Calculated properties

Calculations on AgBr (silver(I) bromide) in F4̄3m with GGA-PBE yield a signed birefringence (n_ε − n_ω) of 0.000.
Calculations on cubic barium tin oxide with DFT-LDA yield a signed birefringence (n_ε − n_ω) of 0.000.